| Formula | Space group | System | Method | Remark | Result |
|---|---|---|---|---|---|
| Ag3MgF6 (silver magnesium fluoride) | P21/c, monoclinic | (001) slab, terminated by F over Ag, from the bulk band edges | HSE06 | - | E_vac − E_CBM 6.3 eV |
| α-MoSi2 | I4/mmm, tetragonal | dilute Ba impurity | r²SCAN | it replaces Si | enthalpy of solution at saturation 7.14 eV; misfit volume ΔV 20.6 Å³ per solute atom |
| ordered Mg0.5Cd0.5Te | I-42d, tetragonal | tellurium-on-cadmium antisite defect (TeCd), at the defect's most favorable μ limit | r²SCAN+rVV10 with HSE06 band edges | further charges may be stable | defect formation energy at the valence band maximum (q = +2) 0.66 eV; defect formation energy at the valence band maximum (q = +1) 0.94 eV; defect formation energy at the valence band maximum (q = 0) 1.63 eV; defect formation energy at the valence band maximum (q = -1) 3.34 eV; defect formation energy at the valence band maximum (q = -2) 4.97 eV |
| ordered Cd0.5Zn0.5Te (10-10) | P3m1, trigonal | terminated by CdTe over ZnTe, from the bulk band edges | HSE06 | - | E_vac − E_VBM 5.5 eV |
| Ti-Pd-Zn compound Ti8PdZn3 | P4/mmm, tetragonal | (100) slab, terminated by a half-occupied layer of Ti4Zn2 over Ti4PdZn | r²SCAN | - | outward relaxation of surface Ti atoms relative to the slab center -0.20 Å; outward relaxation of surface Zn atoms relative to the slab center 0.01 Å |
| sulvanite Cu3NbS4 | P-43m | Tm on Cu's site | r²SCAN with HSE06 band edges | - | zero-phonon transition energy for electron capture by the q = +2 defect 1.48 eV; lattice reorganization energy λ (e⁻ capture, initial q = +2) 0.17 eV; mean energy of the phonons coupled to electron capture by a center of charge +2 29 meV; lower bound on the Huang–Rhys factor S for electron capture in charge state +2 5.9; classical ΔE_b for nonradiative electron capture at charge +2 2.58 eV; peak emission energy E_em for electron capture at charge +2 (if radiative) 1.31 eV |
| S3Sb2 | C2/m, monoclinic | fluorine incorporated on the sulfur sublattice (FS), crystallographic site 4i, (x, y, z) = (0.43, 0, 0.66) | HSE06 | - | ε(+1/−1) − E_v 1.49 eV; E_c − ε(+1/−1) 0.12 eV |
| Ta2B0.5Co0.5 | I4/mcm, tetragonal | statistically disordered mixed crystal | r²SCAN | - | average Ta–B bond length 2.51 Å; average Ta–Co bond length 2.58 Å; average first-neighbour B–B interatomic distance 2.65 Å; average B–Co bond length 2.35 Å; average first-neighbour Co–Co interatomic distance 2.43 Å |